According to HSE06, the (Fe_Ga + Vac_N) complex in wurtzite gallium mononitride (space group P63mc, #186) (most stable configuration of each charge state) (remark: not checked against measurements) has a trace of the relaxation volume tensor for q = +1, E_F at the VBM of -0.4 Å3, a relaxation volume ΔV_rel of the +1 charge state, Fermi energy at the conduction band edge of 5.7 Å3, a dE_f/dε_∥ ((001) biaxial strain, tension positive, charge state +1, E_F = E_VBM) of -23 meV/%, a strain derivative of the defect formation energy for uniaxial stress along [100] (tensile strain positive), charge state +1, E_F at the VBM, minimum over defect orientations of -10 meV/% and a max ∂E_form/∂ε for [100] uniaxial stress, tension positive, maximum taken over orientations, charge state q = +1, ε_F = VBM of -3 meV/%.
At the r²SCAN level, the (Ge_Y + O_i) complex in cubic yttrium sesquioxide (space group Ia-3, #206) (most stable configuration of each charge state) (remark: not checked against measurements) shows a trace of the relaxation volume tensor for q = +2, E_F at the VBM of -3.2 Å3 and a relaxation volume ΔV_rel of the +2 charge state, Fermi energy at the conduction band edge of 5.5 Å3.
According to PBEsol, the point defect S_i in B4 zinc monoxide (in the lowest-energy configuration along its migration path) (remark: a rival form or path lies close; not checked against measurements) has a trace of the relaxation volume tensor for q = +2, E_F at the VBM of 28.2 Å3 and a relaxation volume ΔV_rel of the +2 charge state, Fermi energy at the conduction band edge of 31.3 Å3.
At the HSE06 level, the (Be_Si + Ti_Si) complex in 4H-carborundum (most stable configuration of each charge state) (remark: the spin is unsure; not checked against measurements) shows a defect relaxation volume for q = 0 of 4.0 Å3, a slope of the defect formation energy versus biaxial strain in the (001) plane (tensile positive) for charge state 0 of -152 meV/%, a rate of change of the formation energy with uniaxial-stress tensile strain along [100], q = 0, lowest value over orientations of -70 meV/% and a strain derivative of the defect formation energy for uniaxial stress along [100] (tensile strain positive), charge state 0, maximum over defect orientations of -40 meV/%.
At the DD-r²SCAN level, the (Ba_Hf + Vac_O) complex in monoclinic hafnium(IV) oxide (space group P21/c, #14) (most stable configuration of each charge state) (remark: not checked against measurements) shows a trace of the relaxation volume tensor for q = -2, E_F at the VBM of 14.3 Å3, a relaxation volume ΔV_rel of the -2 charge state, Fermi energy at the conduction band edge of 11.8 Å3, a dE_f/dε_∥ ((001) biaxial strain, tension positive, charge state -2, E_F = E_VBM) of -347 meV/% and a linear coefficient of E_f(ε) for uniaxial stress in the [100] direction, ε > 0 in tension, charge state -2, ε_F at the VBM of -145 meV/%.
According to RPBE, P migration by the interstitial mechanism in Co (space group P63/mmc) (ferromagnetic, at the highest saddle for diffusion within the (001) plane, P next to 6 Co, host Co displaced off the lattice sites) (remark: rough, from a coarse k-mesh) has a relaxation volume of 18.0 Å3.
According to r²SCAN, the (Fe_Ga + Mg_Ga) complex in beta-gallium sesquioxide (most stable configuration of each charge state) (remark: not checked against measurements) has a defect relaxation volume for q = 0 of 1.8 Å3.
At the HSEsol level, the point defect Sc_Al in alpha-aluminum(III) oxide (most stable configuration of each charge state) (remark: not checked against measurements) shows a trace of the relaxation volume tensor for q = +1, E_F at the VBM of 9.1 Å3 and a relaxation volume ΔV_rel of the +1 charge state, Fermi energy at the conduction band edge of 17.1 Å3.
According to DD-r²SCAN, the (Sc_Hf + W_Hf) complex in hafnium zirconate (HfZrO4) (space group Pc, #7) (ordered alloy, ground-state structure in each charge state) (remark: not checked against measurements) has a trace of the relaxation volume tensor for q = +1, E_F at the VBM of -4.1 Å3, a relaxation volume ΔV_rel of the +1 charge state, Fermi energy at the conduction band edge of -2.0 Å3, a dE_f/dε_∥ ((001) biaxial strain, tension positive, charge state +1, E_F = E_VBM) of 71 meV/% and a linear coefficient of E_f(ε) for uniaxial stress in the [100] direction, ε > 0 in tension, charge state +1, ε_F at the VBM of -13 meV/%.
According to HSE06, the point defect Br_i in anatase titanium(IV) oxide (space group I41/amd, #141) (in the lowest-energy configuration along its migration path) (remark: not checked against measurements) has a trace of the relaxation volume tensor for q = -1, E_F at the VBM of 20.9 Å3 and a relaxation volume ΔV_rel of the -1 charge state, Fermi energy at the conduction band edge of 21.1 Å3.
According to DD-r²SCAN, Se on Si's site next to interstitial O in diamond cubic Si (space group Fd-3m) (in its lowest form at each charge) has a trace of the relaxation volume tensor for q = +1, E_F at the VBM of 16.5 Å3, a relaxation volume ΔV_rel of the +1 charge state, Fermi energy at the conduction band edge of 13.8 Å3, a minimum dE_f/dε over defect orientations for biaxial tensile strain in the (001) plane, q = +1, E_F at the VBM of -139 meV/%, a max. slope of formation energy vs. (001) biaxial tensile strain across orientational variants of the defect, q = +1, E_F = VBM of -110 meV/%, a strain derivative of the defect formation energy for uniaxial stress along [110] (tensile strain positive), charge state +1, E_F at the VBM, minimum over defect orientations of -114 meV/% and a max ∂E_form/∂ε for [110] uniaxial stress, tension positive, maximum taken over orientations, charge state q = +1, ε_F = VBM of -16 meV/%.
At the r²SCAN level, Si on La's site next to Zr on La's site in hexagonal La2O3 (space group P-3m1) (in its lowest form at each charge) (remark: not checked against measurements) shows a trace of the relaxation volume tensor for q = +2, E_F at the VBM of -7.3 Å3, a relaxation volume ΔV_rel of the +2 charge state, Fermi energy at the conduction band edge of -6.7 Å3, a dE_f/dε_∥ ((001) biaxial strain, tension positive, charge state +2, E_F = E_VBM) of 472 meV/%, a strain derivative of the defect formation energy for uniaxial stress along [100] (tensile strain positive), charge state +2, E_F at the VBM, minimum over defect orientations of 88 meV/% and a max ∂E_form/∂ε for [100] uniaxial stress, tension positive, maximum taken over orientations, charge state q = +2, ε_F = VBM of 91 meV/%.
According to r²SCAN, a single additional Pt atom in cobalt disilicide (CoSi2) (space group Fm-3m, #225) (kick-out configuration on an Co site) (remark: probably only metastable against splitting into two defects) has a ΔV_rel, 192-site supercell of 12.2 Å3, a d_min(defect–Si) of 2.47 Å and a Bader charge of the Pt defect atom of -2.33 e.
At the HSE06 level, the point defect Ta_In in zincblende indium monophosphide (space group F-43m, #216) (most stable configuration of each charge state) shows a trace of the relaxation volume tensor for q = +1, E_F at the VBM of -3.0 Å3, a relaxation volume ΔV_rel of the +1 charge state, Fermi energy at the conduction band edge of 11.2 Å3, a minimum dE_f/dε over defect orientations for biaxial tensile strain in the (001) plane, q = +1, E_F at the VBM of 5 meV/%, a max. slope of formation energy vs. (001) biaxial tensile strain across orientational variants of the defect, q = +1, E_F = VBM of 27 meV/%, a strain derivative of the defect formation energy for uniaxial stress along [110] (tensile strain positive), charge state +1, E_F at the VBM, minimum over defect orientations of 2 meV/% and a max ∂E_form/∂ε for [110] uniaxial stress, tension positive, maximum taken over orientations, charge state q = +1, ε_F = VBM of 13 meV/%.
According to HSE06, interstitial Au in zinc-blende GaAs (space group F-43m) (in its lowest form at each charge) has a trace of the relaxation volume tensor for q = +1, E_F at the VBM of 22.8 Å3, a relaxation volume ΔV_rel of the +1 charge state, Fermi energy at the conduction band edge of 41.5 Å3, a dE_f/dε_∥ ((001) biaxial strain, tension positive, charge state +1, E_F = E_VBM) of -118 meV/%, a strain derivative of the defect formation energy for uniaxial stress along [110] (tensile strain positive), charge state +1, E_F at the VBM, minimum over defect orientations of -65 meV/% and a max ∂E_form/∂ε for [110] uniaxial stress, tension positive, maximum taken over orientations, charge state q = +1, ε_F = VBM of -50 meV/%.
At the PBEsol level, the (Cr_Ta + Vac_Ta) complex in theta-tantalum(III) nitride (space group P-6m2, #187) (in the lowest-energy configuration along its migration path) (remark: not checked against measurements) shows a relaxation volume of -8.4 Å3, a site-projected magnetic moment at the solute, μ_solute of 0.0 Bohr magnetons and a total magnetization change on defect formation of 0.0 Bohr magnetons.